First-principles data

When an O atom (bonded to 3 In and 1 Ga at 1.94 to 2.27 Å) in amorphous phase of In-Ga-Zn-O with 2:1:1 cation stoichiometry (pristine, quenched model 6) is calculated with r²SCAN (remark: such values missed their lab check; a learned potential made the glass), the quadrupole coupling C_Q of ¹⁷O is -2.36 MHz and the field-gradient asymmetry η is 0.64.
When an O atom (bonded to 3 In at 2.02 to 2.11 Å) in amorphous InGaZnO4 quenched at 270 K/ps (pristine, quenched model 6) is calculated with r²SCAN (remark: such values missed their lab check; a learned potential made the glass), the quadrupole coupling C_Q of ¹⁷O is 4.62 MHz and the field-gradient asymmetry η is 0.45.
When an O atom (bonded to 3 In; 2.98 Å from the defect) at interstitial H (charge +1; as a hydroxyl; nearest metals In at 2.5 Å, In at 2.7 Å, In at 2.8 Å, In at 2.8 Å and In at 2.9 Å) in a-InZnO (In:Zn = 5:1) is calculated with r²SCAN (remark: such values missed their lab check; a learned potential made the glass), the quadrupole coupling C_Q of ¹⁷O is 3.36 MHz and the field-gradient asymmetry η is 0.66.
When an O atom (bonded to 4 In; 3.66 Å from the defect) at interstitial H (charge -1; as a hydroxyl; nearest metals In at 2.9 Å, In at 2.9 Å, In at 2.9 Å, In at 3.0 Å and In at 3.0 Å) in am-In2O3 is calculated with HSE06 on r2SCAN geometries (remark: such values missed their lab check; a learned potential made the glass; it may ionize in a larger cell; metals trap two of the electrons, and in HSE06 such forms are almost never as stable as charge +1; includes a lasting rearrangement of the glass), the quadrupole coupling C_Q of ¹⁷O is -3.60 MHz.
We ran HSE06 on r2SCAN geometries on an O atom (bonded to 1 In and 2 Ga; 3.78 Å from the defect) at interstitial H (charge -1; as a hydroxyl; nearest metals Ga at 2.5 Å, In at 2.6 Å, Ga at 2.6 Å, In at 2.8 Å and Ga at 2.9 Å) in amorphous In-Ga oxide (In:Ga = 1:2) (remark: such values missed their lab check; a learned potential made the glass; metals trap two of the electrons, and in HSE06 such forms are almost never as stable as charge +1; includes a lasting rearrangement of the glass) and found that its quadrupole coupling C_Q of ¹⁷O is 6.50 MHz.
When an O atom (bonded to 1 Ga and 2 Zn; 3.27 Å from the defect) at an O vacancy holding one H (charge -1; as H on metal; the missing O was bonded to 4 Zn; nearest metals Zn at 1.9 Å, Zn at 2.1 Å, Zn at 2.1 Å, Zn at 2.8 Å and Zn at 3.0 Å) in amorphous phase of In-Ga-Zn-O with 1:1:4 cation stoichiometry is calculated with LAK on r2SCAN geometries (remark: such values missed their lab check; a learned potential made the glass; it may ionize in a larger cell; metals trap two of the electrons, and in HSE06 such forms are almost never as stable as charge +1), the quadrupole coupling C_Q of ¹⁷O is -3.91 MHz.
When an O atom (bonded to 3 In and 1 Zn at 1.99 to 2.24 Å) in amorphous phase of In-Ga-Zn-O with 10:1:1 cation stoichiometry (pristine, quenched model 4) is calculated with r²SCAN (remark: such values missed their lab check; a learned potential made the glass), the quadrupole coupling C_Q of ¹⁷O is 1.76 MHz and the field-gradient asymmetry η is 0.66.
We ran r²SCAN on an O atom (bonded to 1 In and 3 Zn; 3.35 Å from the defect) at an O vacancy (charge 0; the missing O was bonded to 2 In and 3 Zn; nearest metals Zn at 1.7 Å, In at 2.0 Å, Zn at 2.2 Å, Zn at 2.6 Å and In at 2.6 Å) in amorphous In-Zn oxide (In:Zn = 1:1) (remark: such values missed their lab check; a learned potential made the glass) and found that its quadrupole coupling C_Q of ¹⁷O is -2.61 MHz and its field-gradient asymmetry η is 0.68.